DFT results

CoI3 [C2/m, #12], free-standing 2D crystal, 2-layer | LDA | computed lowest direct bandgap 0.643 eV